First-principles data

r²SCAN run on Mg4 Ru4 Y5 (I4/m, tetragonal) finished: r2SCAN resistivity of a square wire of width 8 nm at 300 K, including any spin-orbit correction = 43.6 micro-ohm cm, electron Drude lifetime τD at T = 300 K from r2SCAN, with spin–orbit correction if any = 14.6 fs, r2SCAN Ziman electron-phonon resistivity at 77 K, SOC-corrected where applicable = 8.49 micro-ohm cm, Drude plasma energy at the r2SCAN level, with any correction for the spin-orbit interaction = 2.80 eV, phonon-limited TCR at 300 K = 0.348 % per K, r2SCAN electrical resistivity anisotropy ratio (max/min, including any SOC correction) = 1.75
r²SCAN run on As1 S3 Sc4 (Cmmm, orthorhombic), spin-orbit: if heavy finished: r2SCAN resistivity of a square wire of width 8 nm at 300 K, including any spin-orbit correction = 35.3 micro-ohm cm
r²SCAN run on Cd3 Li8 (R3̄m, rhombohedral) finished: r2SCAN resistivity of a square wire of width 8 nm at 300 K, including any spin-orbit correction = 31.8 micro-ohm cm, electron Drude lifetime τD at T = 300 K from r2SCAN, with spin–orbit correction if any = 6.7 fs, r2SCAN Ziman electron-phonon resistivity at 77 K, SOC-corrected where applicable = 3.62 micro-ohm cm, Drude plasma energy at the r2SCAN level, with any correction for the spin-orbit interaction = 6.04 eV, phonon-limited TCR at 300 K (r2SCAN, including any SOC correction) = 0.362 % per K, r2SCAN electrical resistivity anisotropy ratio (max/min, including any SOC correction) = 1.06
r²SCAN run on V2GeC (P63/mmc) finished: r2SCAN resistivity of a square wire of width 8 nm at 300 K, including any spin-orbit correction = 42.9 micro-ohm cm, electron Drude lifetime τD at T = 300 K from r2SCAN, with spin–orbit correction if any = 9.7 fs, r2SCAN Ziman electron-phonon resistivity at 77 K, SOC-corrected where applicable = 2.34 micro-ohm cm, Drude plasma energy at the r2SCAN level, with any correction for the spin-orbit interaction = 4.18 eV, phonon-limited TCR at 300 K (r2SCAN, including any SOC correction) = 0.449 % per K, r2SCAN electrical resistivity anisotropy ratio (max/min, including any SOC correction) = 1.10
r²SCAN run on La2GaAs (Cmcm) finished: r2SCAN resistivity of a square wire of width 8 nm at 300 K, including any spin-orbit correction = 75.4 micro-ohm cm, electron Drude lifetime τD at T = 300 K from r2SCAN, with spin–orbit correction if any = 12.2 fs, r2SCAN Ziman electron-phonon resistivity at 77 K, SOC-corrected where applicable = 17.29 micro-ohm cm, Drude plasma energy at the r2SCAN level, with any correction for the spin-orbit interaction = 2.13 eV, phonon-limited TCR at 300 K (r2SCAN, including any SOC correction) = 0.348 % per K, ratio of the largest to the smallest principal resistivity = 16.29
r²SCAN run on Ba1 Sr1 Zn1 (P4/nmm, tetragonal) finished: r2SCAN resistivity of a square wire of width 8 nm at 300 K, including any spin-orbit correction = 49.1 micro-ohm cm, electron Drude lifetime τD at T = 300 K from r2SCAN, with spin–orbit correction if any = 10.9 fs, r2SCAN Ziman electron-phonon resistivity at 77 K, SOC-corrected where applicable = 9.43 micro-ohm cm, Drude plasma energy at the r2SCAN level, with any correction for the spin-orbit interaction = 3.26 eV, phonon-limited TCR at 300 K (r2SCAN, including any SOC correction) = 0.340 % per K, ratio of the largest to the smallest principal resistivity = 1.76
r²SCAN run on Ca1 Cu4 La1 (Immm, orthorhombic) finished: r2SCAN resistivity of a square wire of width 8 nm at 300 K, including any spin-orbit correction = 31.1 micro-ohm cm, electron Drude lifetime τD at T = 300 K from r2SCAN, with spin–orbit correction if any = 9.4 fs, r2SCAN Ziman electron-phonon resistivity at 77 K, SOC-corrected where applicable = 5.38 micro-ohm cm, Drude plasma energy at the r2SCAN level, with any correction for the spin-orbit interaction = 4.44 eV, phonon-limited TCR at 300 K (r2SCAN, including any SOC correction) = 0.346 % per K, r2SCAN electrical resistivity anisotropy ratio (max/min, including any SOC correction) = 1.90
r²SCAN run on Er5 Si3 (P6₃/mcm, hexagonal) finished: r2SCAN resistivity of a square wire of width 8 nm at 300 K, including any spin-orbit correction = 147.9 micro-ohm cm, Drude relaxation time at 300 K = 12.0 fs, r2SCAN Ziman electron-phonon resistivity at 77 K, SOC-corrected where applicable = 20.84 micro-ohm cm, r2SCAN plasma frequency = 1.92 eV, phonon-limited TCR at 300 K (r2SCAN, including any SOC correction) = 0.355 % per K, r2SCAN electrical resistivity anisotropy ratio (max/min, including any SOC correction) = 1.07
r²SCAN run on β-V₂N finished: r2SCAN resistivity of a square wire of width 8 nm at 300 K, including any spin-orbit correction = 39.9 micro-ohm cm, Drude relaxation time at 300 K = 10.5 fs, r2SCAN Ziman electron-phonon resistivity at 77 K, SOC-corrected where applicable = 3.31 micro-ohm cm, r2SCAN plasma frequency = 3.54 eV, phonon-limited TCR at 300 K (r2SCAN, including any SOC correction) = 0.409 % per K, r2SCAN electrical resistivity anisotropy ratio (max/min, including any SOC correction) = 1.37
r²SCAN run on La2Al17 (R-3m) finished: r2SCAN resistivity of a square wire of width 8 nm at 300 K, including any spin-orbit correction = 37.9 micro-ohm cm, electron Drude lifetime τD at T = 300 K from r2SCAN, with spin–orbit correction if any = 6.9 fs, r2SCAN Ziman electron-phonon resistivity at 77 K, SOC-corrected where applicable = 3.75 micro-ohm cm, Drude plasma energy at the r2SCAN level, with any correction for the spin-orbit interaction = 5.24 eV, phonon-limited TCR at 300 K (r2SCAN, including any SOC correction) = 0.374 % per K, ratio of the largest to the smallest principal resistivity = 1.09
r²SCAN run on La1 Mg4 Y1 (F4̄3m, cubic) finished: r2SCAN resistivity of a square wire of width 8 nm at 300 K, including any spin-orbit correction = 87.8 micro-ohm cm, electron Drude lifetime τD at T = 300 K from r2SCAN, with spin–orbit correction if any = 6.4 fs, r2SCAN Ziman electron-phonon resistivity at 77 K, SOC-corrected where applicable = 13.40 micro-ohm cm, Drude plasma energy at the r2SCAN level, with any correction for the spin-orbit interaction = 3.37 eV, phonon-limited TCR at 300 K = 0.349 % per K, r2SCAN electrical resistivity anisotropy ratio (max/min, including any SOC correction) = 1.00
r²SCAN run on Ni7Zn2Ga3 (Fmmm) finished: r2SCAN resistivity of a square wire of width 8 nm at 300 K, including any spin-orbit correction = 13.8 micro-ohm cm, electron Drude lifetime τD at T = 300 K from r2SCAN, with spin–orbit correction if any = 23.1 fs, ρph(77 K) from Ziman's resistivity formula = 1.32 micro-ohm cm, Drude plasma energy at the r2SCAN level, with any correction for the spin-orbit interaction = 4.96 eV, phonon-limited TCR at 300 K (r2SCAN, including any SOC correction) = 0.363 % per K, r2SCAN electrical resistivity anisotropy ratio (max/min, including any SOC correction) = 2.33
r²SCAN run on rock salt ScAs (Fm3̄m, cubic) finished: r2SCAN resistivity of a square wire of width 8 nm at 300 K, including any spin-orbit correction = 69.1 micro-ohm cm, electron Drude lifetime τD at T = 300 K from r2SCAN, with spin–orbit correction if any = 39.6 fs, r2SCAN Ziman electron-phonon resistivity at 77 K, SOC-corrected where applicable = 1.77 micro-ohm cm, Drude plasma energy at the r2SCAN level, with any correction for the spin-orbit interaction = 2.59 eV, phonon-limited TCR at 300 K (r2SCAN, including any SOC correction) = 0.391 % per K, r2SCAN electrical resistivity anisotropy ratio (max/min, including any SOC correction) = 1.00
r²SCAN run on Ni3 Zn9 Zr1 (C2/m, monoclinic) finished: r2SCAN resistivity of a square wire of width 8 nm at 300 K, including any spin-orbit correction = 42.7 micro-ohm cm, electron Drude lifetime τD at T = 300 K from r2SCAN, with spin–orbit correction if any = 12.8 fs, r2SCAN Ziman electron-phonon resistivity at 77 K, SOC-corrected where applicable = 5.01 micro-ohm cm, Drude plasma energy at the r2SCAN level, with any correction for the spin-orbit interaction = 3.67 eV, phonon-limited TCR at 300 K (r2SCAN, including any SOC correction) = 0.354 % per K, ratio of the largest to the smallest principal resistivity = 1.28
r²SCAN run on Cd3 Pd5 (I4/mmm, tetragonal) finished: r2SCAN resistivity of a square wire of width 8 nm at 300 K, including any spin-orbit correction = 33.5 micro-ohm cm, Drude relaxation time at 300 K = 44.6 fs, r2SCAN Ziman electron-phonon resistivity at 77 K, SOC-corrected where applicable = 1.28 micro-ohm cm, r2SCAN plasma frequency = 4.04 eV, phonon-limited TCR at 300 K (r2SCAN, including any SOC correction) = 0.349 % per K, r2SCAN electrical resistivity anisotropy ratio (max/min, including any SOC correction) = 1.04
r²SCAN run on Ge1 Sc1 Tc1 (P6̄2m, hexagonal), spin-orbit: if heavy finished: r2SCAN resistivity of a square wire of width 8 nm at 300 K, including any spin-orbit correction = 163.0 micro-ohm cm
r²SCAN run on C1 Ga1 Ti3 (Cmcm, orthorhombic) finished: r2SCAN resistivity of a square wire of width 8 nm at 300 K, including any spin-orbit correction = 21.4 micro-ohm cm, electron Drude lifetime τD at T = 300 K from r2SCAN, with spin–orbit correction if any = 11.3 fs, r2SCAN Ziman electron-phonon resistivity at 77 K, SOC-corrected where applicable = 2.90 micro-ohm cm, Drude plasma energy at the r2SCAN level, with any correction for the spin-orbit interaction = 3.81 eV, phonon-limited TCR at 300 K (r2SCAN, including any SOC correction) = 0.408 % per K, ratio of the largest to the smallest principal resistivity = 4.13
r²SCAN run on Cu2 Ge2 Y1 (I4/mmm, tetragonal) finished: r2SCAN resistivity of a square wire of width 8 nm at 300 K, including any spin-orbit correction = 36.7 micro-ohm cm, electron Drude lifetime τD at T = 300 K from r2SCAN, with spin–orbit correction if any = 15.3 fs, r2SCAN Ziman electron-phonon resistivity at 77 K, SOC-corrected where applicable = 2.37 micro-ohm cm, Drude plasma energy at the r2SCAN level, with any correction for the spin-orbit interaction = 4.76 eV, phonon-limited TCR at 300 K (r2SCAN, including any SOC correction) = 0.358 % per K, r2SCAN electrical resistivity anisotropy ratio (max/min, including any SOC correction) = 1.15
r²SCAN run on N1 Si1 Zr3 (Cmcm, orthorhombic) finished: r2SCAN resistivity of a square wire of width 8 nm at 300 K, including any spin-orbit correction = 26.7 micro-ohm cm, electron Drude lifetime τD at T = 300 K from r2SCAN, with spin–orbit correction if any = 13.8 fs, r2SCAN Ziman electron-phonon resistivity at 77 K, SOC-corrected where applicable = 3.17 micro-ohm cm, Drude plasma energy at the r2SCAN level, with any correction for the spin-orbit interaction = 3.32 eV, phonon-limited TCR at 300 K = 0.406 % per K, r2SCAN electrical resistivity anisotropy ratio (max/min, including any SOC correction) = 3.73
r²SCAN run on Ti3GeC (Cmcm) finished: r2SCAN resistivity of a square wire of width 8 nm at 300 K, including any spin-orbit correction = 23.0 micro-ohm cm, electron Drude lifetime τD at T = 300 K from r2SCAN, with spin–orbit correction if any = 11.5 fs, r2SCAN Ziman electron-phonon resistivity at 77 K, SOC-corrected where applicable = 2.68 micro-ohm cm, Drude plasma energy at the r2SCAN level, with any correction for the spin-orbit interaction = 3.80 eV, phonon-limited TCR at 300 K (r2SCAN, including any SOC correction) = 0.413 % per K, ratio of the largest to the smallest principal resistivity = 3.34
r²SCAN run on Sr3Pd4As4 (Immm) finished: r2SCAN resistivity of a square wire of width 8 nm at 300 K, including any spin-orbit correction = 77.7 micro-ohm cm, electron Drude lifetime τD at T = 300 K from r2SCAN, with spin–orbit correction if any = 4.9 fs, r2SCAN Ziman electron-phonon resistivity at 77 K, SOC-corrected where applicable = 17.86 micro-ohm cm, Drude plasma energy at the r2SCAN level, with any correction for the spin-orbit interaction = 3.43 eV, phonon-limited TCR at 300 K (r2SCAN, including any SOC correction) = 0.344 % per K, r2SCAN electrical resistivity anisotropy ratio (max/min, including any SOC correction) = 1.63
r²SCAN run on As1 Nb3 (Pm3̄n, cubic) finished: r2SCAN resistivity of a square wire of width 8 nm at 300 K, including any spin-orbit correction = 94.2 micro-ohm cm, electron Drude lifetime τD at T = 300 K from r2SCAN, with spin–orbit correction if any = 10.2 fs, r2SCAN Ziman electron-phonon resistivity at 77 K, SOC-corrected where applicable = 8.72 micro-ohm cm, Drude plasma energy at the r2SCAN level, with any correction for the spin-orbit interaction = 2.65 eV, phonon-limited TCR at 300 K (r2SCAN, including any SOC correction) = 0.372 % per K, r2SCAN electrical resistivity anisotropy ratio (max/min, including any SOC correction) = 1.00
r²SCAN run on Be2 Zn1 Zr2 (P4/mbm, tetragonal), spin-orbit: if heavy finished: r2SCAN resistivity of a square wire of width 8 nm at 300 K, including any spin-orbit correction = 98.1 micro-ohm cm
r²SCAN run on Al8 Cu4 Tb1 (I4/mmm, tetragonal) finished: r2SCAN resistivity of a square wire of width 8 nm at 300 K, including any spin-orbit correction = 32.5 micro-ohm cm, electron Drude lifetime τD at T = 300 K from r2SCAN, with spin–orbit correction if any = 17.5 fs, r2SCAN Ziman electron-phonon resistivity at 77 K, SOC-corrected where applicable = 1.68 micro-ohm cm, Drude plasma energy at the r2SCAN level, with any correction for the spin-orbit interaction = 4.55 eV, phonon-limited TCR at 300 K (r2SCAN, including any SOC correction) = 0.386 % per K, r2SCAN electrical resistivity anisotropy ratio (max/min, including any SOC correction) = 1.10
r²SCAN run on Mo3 Si4 (I4/mmm, tetragonal) finished: r2SCAN resistivity of a square wire of width 8 nm at 300 K, including any spin-orbit correction = 76.6 micro-ohm cm, electron Drude lifetime τD at T = 300 K from r2SCAN, with spin–orbit correction if any = 23.6 fs, r2SCAN Ziman electron-phonon resistivity at 77 K, SOC-corrected where applicable = 3.18 micro-ohm cm, Drude plasma energy at the r2SCAN level, with any correction for the spin-orbit interaction = 2.35 eV, phonon-limited TCR at 300 K = 0.406 % per K, r2SCAN electrical resistivity anisotropy ratio (max/min, including any SOC correction) = 1.10
r²SCAN run on Sc5 Si6 (Cmmm, orthorhombic) finished: r2SCAN resistivity of a square wire of width 8 nm at 300 K, including any spin-orbit correction = 19.1 micro-ohm cm, Drude relaxation time at 300 K = 17.7 fs, r2SCAN Ziman electron-phonon resistivity at 77 K, SOC-corrected where applicable = 2.35 micro-ohm cm, r2SCAN plasma frequency = 3.33 eV, phonon-limited TCR at 300 K (r2SCAN, including any SOC correction) = 0.404 % per K, r2SCAN electrical resistivity anisotropy ratio (max/min, including any SOC correction) = 4.31
r²SCAN run on inverse perovskite Nd₃InN finished: r2SCAN resistivity of a square wire of width 8 nm at 300 K, including any spin-orbit correction = 53.9 micro-ohm cm, electron Drude lifetime τD at T = 300 K from r2SCAN, with spin–orbit correction if any = 15.3 fs, r2SCAN Ziman electron-phonon resistivity at 77 K, SOC-corrected where applicable = 5.18 micro-ohm cm, Drude plasma energy at the r2SCAN level, with any correction for the spin-orbit interaction = 3.20 eV, phonon-limited TCR at 300 K (r2SCAN, including any SOC correction) = 0.373 % per K, r2SCAN electrical resistivity anisotropy ratio (max/min, including any SOC correction) = 1.00
r²SCAN run on anti-rutile Ti₂N finished: r2SCAN resistivity of a square wire of width 8 nm at 300 K, including any spin-orbit correction = 18.5 micro-ohm cm, electron Drude lifetime τD at T = 300 K from r2SCAN, with spin–orbit correction if any = 13.7 fs, r2SCAN Ziman electron-phonon resistivity at 77 K, SOC-corrected where applicable = 1.46 micro-ohm cm, Drude plasma energy at the r2SCAN level, with any correction for the spin-orbit interaction = 3.95 eV, phonon-limited TCR at 300 K (r2SCAN, including any SOC correction) = 0.451 % per K, r2SCAN electrical resistivity anisotropy ratio (max/min, including any SOC correction) = 2.90
r²SCAN run on Cd7 Li1 (Fm3̄m, cubic) finished: r2SCAN resistivity of a square wire of width 8 nm at 300 K, including any spin-orbit correction = 23.4 micro-ohm cm, Drude relaxation time at 300 K = 7.63 fs, r2SCAN Ziman electron-phonon resistivity at 77 K, SOC-corrected where applicable = 2.32 micro-ohm cm, r2SCAN plasma frequency = 7.81 eV, phonon-limited TCR at 300 K (r2SCAN, including any SOC correction) = 0.342 % per K, r2SCAN electrical resistivity anisotropy ratio (max/min, including any SOC correction) = 1.00
r²SCAN run on CaLaZn10 (Pmmm) finished: r2SCAN resistivity of a square wire of width 8 nm at 300 K, including any spin-orbit correction = 22.5 micro-ohm cm, electron Drude lifetime τD at T = 300 K from r2SCAN, with spin–orbit correction if any = 9.7 fs, r2SCAN Ziman electron-phonon resistivity at 77 K, SOC-corrected where applicable = 4.08 micro-ohm cm, Drude plasma energy at the r2SCAN level, with any correction for the spin-orbit interaction = 4.81 eV, phonon-limited TCR at 300 K (r2SCAN, including any SOC correction) = 0.350 % per K, r2SCAN electrical resistivity anisotropy ratio (max/min, including any SOC correction) = 2.65
r²SCAN run on N1 Zr4 (Cmce, orthorhombic) finished: r2SCAN resistivity of a square wire of width 8 nm at 300 K, including any spin-orbit correction = 76.9 micro-ohm cm, electron Drude lifetime τD at T = 300 K from r2SCAN, with spin–orbit correction if any = 15.6 fs, r2SCAN Ziman electron-phonon resistivity at 77 K, SOC-corrected where applicable = 7.69 micro-ohm cm, r2SCAN plasma frequency = 2.44 eV, phonon-limited TCR at 300 K (r2SCAN, including any SOC correction) = 0.372 % per K, r2SCAN electrical resistivity anisotropy ratio (max/min, including any SOC correction) = 1.25
r²SCAN run on Cu8Si (I4/mmm) finished: r2SCAN resistivity of a square wire of width 8 nm at 300 K, including any spin-orbit correction = 11.9 micro-ohm cm, electron Drude lifetime τD at T = 300 K from r2SCAN, with spin–orbit correction if any = 17.6 fs, r2SCAN Ziman electron-phonon resistivity at 77 K, SOC-corrected where applicable = 0.72 micro-ohm cm, Drude plasma energy at the r2SCAN level, with any correction for the spin-orbit interaction = 7.48 eV, phonon-limited TCR at 300 K (r2SCAN, including any SOC correction) = 0.368 % per K, ratio of the largest to the smallest principal resistivity = 1.30